Computed values

Crystal & Symmetry & System & Method & Result \\
\hline
hexagonal germanium dioxide & - & Al-P pair ($\mathrm{Al_{Ge}}$–$\mathrm{P_{Ge}}$) & HSE & (+/0) charge transition level above the VBM 0.85 eV; (+/0) charge transition level below the CBM 4.70 eV \\
MgSnSb2 & I-42d & Nb on Sn's site & DD-RSH-CAM & (+/0) charge transition level above the VBM 0.08 eV; (0/-) charge transition level above the VBM 0.65 eV; (0/-) charge transition level below the CBM 0.47 eV \\
palmierite-type barium orthovanadate & - & vanadium vacancy & r2SCAN with HSE06 band edges & (2+/+) charge transition level above the VBM 2.14 eV; (2+/+) charge transition level below the CBM 3.25 eV; (+/0) charge transition level above the VBM 3.04 eV; (+/0) charge transition level below the CBM 2.34 eV; (0/-) charge transition level above the VBM 3.12 eV; (0/-) charge transition level below the CBM 2.26 eV \\
CuSi2P3 & Cc & As on Si's site, site 4a at 0.48 0.08 0.5 & DD-RSH-CAM & (+/0) charge transition level above the VBM 0.78 eV; (+/0) charge transition level below the CBM 0.13 eV \\